DFT results

compound & space group & theory & result & experiment \\
\hline
orthorhombic FeTcMoB$_2$ & Cmmm, orthorhombic & r2SCAN & density 8.74 g/cm³; cohesive energy 6.19 eV/atom; states at Fermi level 0.377 per eV per atom & - \\
tetragonal Pd$_2$MnN & I4/mmm, tetragonal & PBE & density 9.39 g/cm³; energy above competing phases 109 meV/atom; cohesive energy 4.24 eV/atom; states at Fermi level 0.49 per eV per atom & - \\
UCu2Si2 & I4/mmm & PBE & density 8.87 g/cm³; energy above competing phases -91 meV/atom; cohesive energy 4.81 eV/atom; states at Fermi level 1.19 per eV per atom & - \\
orthorhombic AlIr$_2$Tb$_2$ & Immm, orthorhombic & r2SCAN & density 12.00 g/cm³; states at Fermi level 0.451 per eV per atom & - \\
cubic antiperovskite K$_3$OBr & - & r2SCAN & density 2.53 g/cm³; energy above competing phases 1 meV/atom; cohesive energy 2.85 eV/atom & - \\
LiFeS2 & I-42d & r2SCAN+rVV10 & density 2.71 g/cm³; cohesive energy 4.11 eV/atom & - \\
W7Os3B2C6 & P-6m2 & r2SCAN & density 16.49 g/cm³; energy above competing phases 10 meV/atom; cohesive energy 7.86 eV/atom; states at Fermi level 0.22 per eV per atom & - \\
cubic yttrium difluoride (YF$_2$) & Fm$\bar{3}$m, cubic & PBE & density 4.79 g/cm³; energy above competing phases 379 meV/atom; cohesive energy 5.45 eV/atom; states at Fermi level 0.26 per eV per atom & - \\
CsMn4P3 & P4/mmm & r2SCAN & density 4.30 g/cm³; energy above competing phases -30 meV/atom; cohesive energy 3.63 eV/atom & - \\
double perovskite ReFeMn$_2$O$_6$ & - & r2SCAN+U & density 6.90 g/cm³; energy above competing phases 55 meV/atom & - \\
rhombohedral Mg$_9$Tb & R$\bar{3}$m, rhombohedral & PBE & density 2.65 g/cm³; energy above competing phases 19 meV/atom; states at Fermi level 0.49 per eV per atom & - \\
rhombohedral scandium monochloride (ScCl) & R$\bar{3}$m, rhombohedral & r2SCAN & density 2.80 g/cm³; energy above competing phases 9 meV/atom; cohesive energy 4.34 eV/atom; states at Fermi level 0.62 per eV per atom & - \\
orthorhombic Ga$_2$NiCa & Cmcm, orthorhombic & r2SCAN & density 5.51 g/cm³; energy above competing phases 5 meV/atom; cohesive energy 3.63 eV/atom; states at Fermi level 0.45 per eV per atom & - \\
tetragonal BaNa$_5$Sb$_3$ & P4/mmm, tetragonal & r2SCAN+rVV10 & density 3.87 g/cm³; cohesive energy 2.48 eV/atom; states at Fermi level 0.042 per eV per atom & - \\
orthorhombic NiMgY & Cmcm, orthorhombic & r2SCAN & density 4.48 g/cm³; energy above competing phases -12 meV/atom; cohesive energy 3.78 eV/atom; states at Fermi level 0.63 per eV per atom & - \\
TiPdAl & P63/mmc & r2SCAN & density 6.54 g/cm³; energy above competing phases -19 meV/atom; cohesive energy 4.82 eV/atom; states at Fermi level 0.65 per eV per atom & - \\
hexagonal Co$_3$Fe$_3$As$_2$S & P$\bar{6}$2m, hexagonal & PBE & density 8.23 g/cm³; energy above competing phases 135 meV/atom; cohesive energy 4.44 eV/atom; states at Fermi level 0.77 per eV per atom & - \\
monoclinic VCrF$_4$ & P2$_1$/c, monoclinic & r2SCAN+U & density 3.92 g/cm³; energy above competing phases 15 meV/atom & - \\
cubic AgTe$_3$ & Im$\bar{3}$m, cubic & r2SCAN & density 7.13 g/cm³; energy above competing phases 24 meV/atom; cohesive energy 2.43 eV/atom; states at Fermi level 0.63 per eV per atom & - \\
orthorhombic TaUO$_5$ & Pma2, orthorhombic & r2SCAN & density 8.41 g/cm³; energy above competing phases 21 meV/atom; cohesive energy 7.26 eV/atom & - \\
orthorhombic TiFeBa$_2$O$_6$ & Pmmm, orthorhombic & r2SCAN+U & density 6.22 g/cm³; energy above competing phases 40 meV/atom; states at Fermi level 0.06 per eV per atom & - \\
Mn2Rh4PtAlB2 & P4/mbm & r2SCAN & density 10.06 g/cm³; cohesive energy 5.63 eV/atom; states at Fermi level 0.204 per eV per atom & - \\
monoclinic PbTlNaO$_2$ & C2/m, monoclinic & r2SCAN+rVV10 & density 8.38 g/cm³; energy above competing phases -8 meV/atom; cohesive energy 3.66 eV/atom & - \\
monoclinic Pt$_2$PaGd & P2$_1$/m, monoclinic & r2SCAN & density 14.38 g/cm³; energy above competing phases 16 meV/atom; cohesive energy 6.57 eV/atom; states at Fermi level 1.07 per eV per atom & - \\
NaBiO2 & Fdd2 & r2SCAN+rVV10 & density 7.30 g/cm³; energy above competing phases 40 meV/atom; cohesive energy 3.83 eV/atom & - \\
tetragonal Al$_2$AuBaGe & I4mm, tetragonal & PBE & density 6.71 g/cm³; energy above competing phases -33 meV/atom; cohesive energy 3.67 eV/atom; states at Fermi level 0.30 per eV per atom & - \\
CsGaTeSe & Immm & r2SCAN & density 4.36 g/cm³; energy above competing phases 24 meV/atom; cohesive energy 3.09 eV/atom & - \\
tetragonal MoCuF$_4$ & I4$_1$md, tetragonal & r2SCAN+U & density 4.75 g/cm³; energy above competing phases 149 meV/atom & - \\
K2ICl2 & I4/m & r2SCAN & density 2.63 g/cm³; energy above competing phases 77 meV/atom; cohesive energy 2.82 eV/atom & - \\
B8 aluminum phosphide & - & r2SCAN & density 3.01 g/cm³; energy above competing phases 309 meV/atom; cohesive energy 3.93 eV/atom; states at Fermi level 0.10 per eV per atom & AlP (F-43m): cohesive energy 4.21 eV per atom (atomisation enthalpy); AlP (cubic, F-43m): density 2.4 g/cm³ (300 K) \\
Tl2BaSnS4 & Cc & r2SCAN+rVV10 & density 5.86 g/cm³; cohesive energy 3.84 eV/atom & - \\
rhombohedral Pt$_4$Ti$_3$ & R$\bar{3}$, rhombohedral & r2SCAN & density 13.96 g/cm³; energy above competing phases 55 meV/atom; cohesive energy 6.21 eV/atom; states at Fermi level 0.66 per eV per atom & - \\